Simulation summary

AsAlNSb (No. 156) | PBEsol | atomic volume: 20 A^3/atom
K₂TaAsO₆ (No. 225) | MACE-MPA-0 (machine-learned potential) | minimum optical phonon frequency ω_min at the Γ point (imaginary modes negative): 179.2 cm⁻¹